Simulation summary

## a W vacancy near the interface of amorphous HfO2 on monolayer WSe2, 3.2 Å into the monolayer WSe2 from interface 1, at a site bonded to 6 Se
HISS results
remark: one site in one model; the carrier is trapped on other atoms nearby; not converged with the cell's size; a broken-symmetry spin state; the same calculation in HSE06 missed its lab check
Et − EV (-2/-4, ML WSe2): 1.05 eV